zirconium tungsten oxide ZrWO₅ [P1] by PBE → atomic volume 15 Å3/atom
MgCd3S3Se [Pm] by PBE → D_calc 4.243 g cm⁻³, mean nearest-neighbor separation 2.540 Å, a-axis lattice constant 6.857 Å, length of lattice vector b 4.209 Å, cell length c 7.277 Å, β (conventional cell) 90.00 degrees